Calculated properties

[vdW-DF2] Cd2HfTiO6 (R3): electron effective mass m* = 0.46 m_e
[r²SCAN+D3(BJ)-ATM] ordered Mg0.2Zn0.8S (Imm2, no. 44): electron effective mass m* = 0.21 m_e
[DFT (LDA)] BiSbS3 (Cm, no. 8), two-dimensional crystal, 2 layers: electron effective mass m* = 0.41 m_e
[DFT (PBEsol)] Pb4Zr2TiSnO12 (I4mm, no. 107): electron effective mass m* = 0.32 m_e
[DFT (PBE)] La4N3H2F (P2/m, no. 10) (remark: doubtful): electron effective mass m* = 0.57 m_e
[DFT (LDA)] AlGaO3 (R3c, no. 161): electron effective mass m* = 0.35 m_e
[DFT (PBE)] ordered GaTe0.5Se0.5 (R3m, no. 160) (remark: doubtful: the gap is so narrow that the bands may be inverted): electron effective mass m* = 0.08 m_e
[PBE+D3(BJ)] ordered Al0.75Ga0.25Te0.5Se0.25S0.25 (P3m1, no. 156): electron effective mass m* = 0.44 m_e
[PBE+D3] ordered MgSn0.5Si0.5N2 (I-4, no. 82): electron effective mass m* = 0.26 m_e
[DFT (PBE)] CaBe2CS (P3m1, no. 156) (remark: doubtful): electron effective mass m* = 0.61 m_e
[DFT (PBEsol)] Cs2AgAuI3Cl3 (Fmm2, no. 42): electron effective mass m* = 0.52 m_e
[DFT (LDA)] Cs2PdCl6 (Fm-3m, no. 225): electron effective mass m* = 0.63 m_e
[DFT (PBE)] TiSnSi2O8 (P3, no. 143) (remark: doubtful): electron effective mass m* = 5.20 m_e
[PBEsol+D3(BJ)] ordered In0.5Al1.5O3 (R3, no. 146): electron effective mass m* = 0.34 m_e
[DFT (PBEsol)] Sc5InN6 (C2/m, no. 12): electron effective mass m* = 0.31 m_e
[PBE+D3(BJ)] CaFCl (P3m1, no. 156): electron effective mass m* = 1.32 m_e
[rev-vdW-DF2] In2SbCl (P-6m2, no. 187), two-dimensional crystal, 1 layer: electron effective mass m* = 0.24 m_e
[r²SCAN+rVV10] ordered WTe0.75S0.25Se (Pm, no. 6): electron effective mass m* = 0.48 m_e
[LDA (VWN)] tetradymite-type Bi2Se2Te, two-dimensional crystal, 1 layer: electron effective mass m* = 0.09 m_e
[DFT (PBEsol)] ordered Mg0.2Cd0.2Zn0.6Se (Imm2, no. 44): electron effective mass m* = 0.10 m_e
[DFT (PBEsol)] RbZnBr3 (P6_3/mmc, no. 194): electron effective mass m* = 0.70 m_e
[DFT (PBEsol)] ordered MgSn0.5Si0.5O3 (R3, no. 146): electron effective mass m* = 0.36 m_e
[PBE+D3(BJ)] As2Se3 (P2_1/c, no. 14), two-dimensional crystal, 1 layer: electron effective mass m* = 0.95 m_e
[revPBE+D3(BJ)] Rb4F2BrCl (P4/m, no. 83): electron effective mass m* = 0.44 m_e